First-principles data

At the TASK level, interstitial H near the interface of orthorhombic HfO2(100) on amorphous SiO2 (1.9 Å into the amorphous SiO2 from interface 1, bonded to 1 O at charge +1, bonded to 1 Si at charge -1) (remark: one site in one model; a metastable level in HSE06; the H stays a proton, with its electrons on the stack's own atoms; the same calculation in HSE06 missed its lab check) shows an E_t − E_V (+1/0, o-HfO2) of 5.30 eV.